Simulation summary

compound  space group  case  functional  mean distance from Si to 2 O neighbours (for the defect's Si) [Å]
HfSiO4  I41/amd  Si on Hf's site next to a vacancy of Hf, charge -4, C2 symmetry  PBEsol at r²SCAN's lattice  1.603